crystal & system & functional & remark & minimum Si–Si bond length [angstrom] & length of the longest silicon–silicon bond [angstrom] & surface–adsorbate Si–I bond length [angstrom] \\
\hline
bare Si(100), with buckled dimers (p(2×2)) & surface Si atom (bonded to 3 Si, and to I of the adsorbate; 0.4 Å below the adsorbate-free surface's top heavy atom; one of 2 alike) beside reacted SiH2I2 (split into H2ISi (on Si) and I (on Si)), coverage 0.85 per nm² & r²SCAN+rVV10 & other products may be lower & 2.36 & 2.41 & 2.49 \\